MACE-MPA-0+D3(BJ) (machine-learned potential) run on ordered GaTe0.5Se0.5 (space group P-6m2), P-6m2-ordered, unlike-pair fraction 0% finished: formation energy = -0.44 eV per atom
BEEF-vdW run on Sc4IrPt2Zn (space group R-3m) finished: volume = 18.0 Å³ per atom
TASK run on C6H2F2N2O (space group P212121) finished: theoretical band gap = 2.64 eV
r2SCAN0 run on ordered Cd0.5Zn0.5Se0.875Te0.125 (space group P3m1) finished: theoretical smallest direct gap = 1.708 eV
DFT-r2SCAN run on Mg2Pd5Ag3Au2 (space group Cm) finished: lattice constant a = 12.00 Å, lattice constant b = 4.052 Å, lattice constant c = 8.892 Å, density = 11.15 g/cm³, mean distance to the nearest neighbour = 2.783 Å, β of the conventional cell = 116.6 °
MVS run on TiRhCu2Ni2 (space group Imm2) finished: theoretical band gap = 0.00 eV
PET-MAD-S 1.6 (machine-learned potential) run on Sr3Zn (space group P4/mmm), +1% biaxial strain parallel to (001) finished: volume = 42.4 Å³ per atom
GLLB-SC run on Zn5HgS6 (space group P1) finished: electron effective mass = 0.16 electron masses